{"formula": "ordered InGa0.5Al0.5S3", "sg": "No. 146", "case": "R3 order with 88% unlike pairs", "xc": "DFT-LDA", "remark": "doubtful: it includes the strain energy of another functional's geometry", "ΔE relative to the R3 ordered structure (25% unlike pairs) [meV/atom]": 15.16}
{"formula": "Mg2GeSiO6", "sg": "R3", "case": "R3 order with 75% unlike pairs", "xc": "rigid-ion Morse (force field)", "ΔE relative to the R3 ordered structure (25% unlike pairs) [meV/atom]": 52.73}